Simulation summary

Sc2GeSnO7 in Cm by r2SCAN meta-GGA → density ρ 4.420 g/cm³, mean nearest-neighbour (NN) spacing 1.877 Å, unit-cell parameter a 6.573 Å, lattice constant b 8.862 Å, c-axis length 5.184 Å, conventional unit cell angle β 101.9 °
InAlAs2 in F-43m by DFT (PBEsol) → density ρ 4.757 g/cm³, mean nearest-neighbour (NN) spacing 2.511 Å, unit-cell parameter a 11.77 Å, mean bond length between the As site and its 4 nearest neighbours 2.549 Å
fluorite-type cobalt disilicide in Fm-3m, ε_biax = -0.8% in the (110) plane by DFT-LDA → density ρ 5.224 g/cm³, mean nearest-neighbour (NN) spacing 2.277 Å, shortest Co nearest-neighbour distance 2.277 Å, maximum distance from Co to its first-shell neighbors 2.287 Å, strain perpendicular to the (110) plane 0.672 %; vs measured: unstrained CoSi2 (cubic, Fm-3m): density 4.94 g/cm³ (theoretical density)
1T-tin diselenide by PBE+D3(BJ) → density ρ 5.989 g/cm³, mean nearest-neighbour (NN) spacing 2.730 Å, unit-cell parameter a 3.840 Å, c-axis length 6.007 Å, mean bond length between the Sn site and its 6 nearest neighbours 2.730 Å; vs measured: density 6.01 g/cm³ (trigonal), a = 3.811 Å (CdI2 type (C6))
sphalerite zinc telluride by DFT (PBE) → density ρ 5.430 g/cm³, mean nearest-neighbour (NN) spacing 2.676 Å, unit-cell parameter a 6.180 Å, mean bond length between the Zn site and its 4 nearest neighbours 2.676 Å; vs measured: density 5.636 g/cm³ (cubic, single crystal, 298 K), a = 6.104 Å (300 K)
tungsten trisulfide (WS3) in P4/ncc by PBE+D3(BJ) → density ρ 4.965 g/cm³, mean nearest-neighbour (NN) spacing 2.198 Å, unit-cell parameter a 5.819 Å, c-axis length 11.06 Å, shortest distance between tungsten and a neighbouring atom 2.119 Å
SrCaRh3O8 in R3m by DFT (PBEsol) → density ρ 5.535 g/cm³, mean nearest-neighbour (NN) spacing 2.041 Å, unit-cell parameter a 6.180 Å, c-axis length 15.36 Å, mean bond length between the Rh site and its 6 nearest neighbours 1.992 Å
MgAl in P4/mmm by r2SCAN meta-GGA → density ρ 2.267 g/cm³, mean nearest-neighbour (NN) spacing 2.969 Å, unit-cell parameter a 2.969 Å, c-axis length 4.261 Å, mean bond length between the Mg site and its 12 nearest neighbours 2.984 Å
PbGeSiN4 in Pm by DFT (PBEsol) → density ρ 6.735 g/cm³, mean nearest-neighbour (NN) spacing 1.872 Å, unit-cell parameter a 7.778 Å, lattice constant b 3.160 Å, c-axis length 8.109 Å, conventional unit cell angle β 115.8 °
RuIr in C2/m by DFT (PBEsol) → density ρ 17.78 g/cm³, mean nearest-neighbour (NN) spacing 2.668 Å, unit-cell parameter a 8.908 Å, lattice constant b 2.682 Å, c-axis length 4.656 Å, conventional unit cell angle β 99.96 °
silver iodide-IV by PBE+D3(BJ) → density ρ 6.482 g/cm³, mean nearest-neighbour (NN) spacing 2.885 Å, unit-cell parameter a 4.393 Å, c-axis length 6.232 Å, shortest distance between silver and a neighbouring atom 2.885 Å; vs measured: AgI (phase not stated): density 5.614 g/cm³ (specific gravity)
Sn3N2P2 in Pm by DFT (PBE) → density ρ 5.088 g/cm³, mean nearest-neighbour (NN) spacing 2.230 Å, unit-cell parameter a 7.906 Å, lattice constant b 3.629 Å, c-axis length 10.49 Å, conventional unit cell angle β 104.8 °